First-principles data

| Formula | Space group | Theory | Result |
|---|---|---|---|
| Cl2 P2 S8 Ti1 | P2$_{1}$/c | r2SCAN+rVV10 | titanium electric field gradient (V$_{zz}$) 2.85 ×10²¹ V/m²; EFG asymmetry parameter η at the Ti site 0.66; unsigned quadrupole coupling constant (QCC) of Ti 17.0 MHz; highest nuclear quadrupole resonance frequency of titanium 3.47 MHz |
| FeZn2 | I41/amd | DFT (r2SCAN) | net spin moment 0.87 Bohr magnetons per atom |
| copper vanadium selenide CuV$_{2}$Se$_{4}$ | Fd$\bar{3}$m | DFT (r2SCAN) | D(E$_{F}$) 0.61 per eV per atom |
| CaTa2Rh3 | P4/mmm | DFT (r2SCAN) | ε″ (interband, 3 eV) 19; ε″ (interband, 5 eV) 12 |